Computed values

Au5InF8 [I-4, No. 82], on the lattice of Ag5InF8; SevenNet-0 (machine-learned potential) (remark: without LO-TO splitting); ω_max(Γ): 424 cm⁻¹
Sc9Hf2Zr [Immm], -2.25% uniaxial strain along [010]; GGA-PBEsol; mean atomic volume: 23 Å^3/atom
Pb3MgS2Se2 [R-3m]; GGA-PBEsol; formation energy per atom: -0.7 eV/atom
Sc4LaBi3O12 [P1, No. 1]; r2SCAN meta-GGA; direction-averaged optical dielectric constant: 5.147; direction-averaged n(0): 2.269
Au2ZrAl [P4/mmm, No. 123]; MS1; formation energy per atom: -0.7 eV/atom
Hg4CdSe2Te3 [Imm2, No. 44], -1% biaxial strain in the (010) plane; Stillinger-Weber (force field); strain energy: 1.417 meV per atom; average in-plane stress (tensile positive): -0.720 GPa
V2WTi2 [R-3m]; r2SCAN meta-GGA; DOS near EF (about ±0.2 eV): 1.398 states/eV per atom; direction-averaged Drude plasma frequency: 4.761 eV; ab-plane unscreened plasma frequency: 5.165 eV; free-carrier plasma energy in the c direction: 3.829 eV; orientationally averaged ρλ figure of merit: 8.358 10⁻¹⁶ Ω m²; basal-plane ρλ: 6.991 10⁻¹⁶ Ω m²
TiP2O6F2 [P-3, No. 147]; HSE06+BSE; binding energy Eb of the lowest-energy direct exciton: 1.658 eV; EX (lowest bright state): 3.368 eV; refractive index at 589 nm including excitonic effects: 1.829